Computed values

r2SCAN+U run on RbFeOsO6 in P312 finished: n(O 2p) per atom summed over filled states = 4.8, centre of gravity of the occupied O 2p states with respect to the top of the valence band = -2.81 eV
r2SCAN meta-GGA run on YMgPdZn intermetallic in F-43m finished: spectral reflectance R(λ) at 450 nm = 24 %, spectral reflectance R(λ) at 550 nm = 53 %, spectral reflectance R(λ) at 633 nm = 69 %, spectral reflectance R(λ) at 650 nm = 72 %
r2SCAN meta-GGA run on tantalum chromium iron carbide (Ta6Cr3Fe3C2) in Imm2 finished: enthalpy of formation = -0.25 eV/atom
r2SCAN+rVV10 run on rubidium tantalum chloride (Rb2TaCl6) in I4/mmm finished: antiferromagnetic ordering temperature = 11 K, magnetic transition temperature (MFA) = 26 K, paramagnetic Curie–Weiss temperature = -24 K, energy span of the magnon dispersion = 14 meV, highest magnon speed = 10 km/s
r2SCAN meta-GGA run on La5RhSn2 intermetallic in Pbam finished: density of states at the Fermi level with spin-orbit coupling = 0.87 per eV per atom
r2SCAN meta-GGA run on Nb2V4C3P3 in C2/c finished: shortest V–C bond length = 2.06 Å, shortest Nb–C bond length = 2.15 Å, shortest V–P bond length = 2.45 Å
r2SCAN meta-GGA run on AgInO(SeO4) in C2/c finished: mean net atomic charge of Ag from Bader analysis = 0.73 e, mean net atomic charge of In from Bader analysis = 2.02 e, mean net atomic charge of Se from Bader analysis = 2.95 e, mean net atomic charge of O from Bader analysis = -1.14 e
r2SCAN meta-GGA run on MgZrCo2 intermetallic in P4/mmm finished: Re εr at 633 nm wavelength = 1.8, ε2 at 633 nm = 29